When AuAsTe4 in C2/m, monoclinic is calculated with r2SCAN, the electronic density of states near the Fermi level (within about 0.4 eV) is 0.506 states/eV per atom.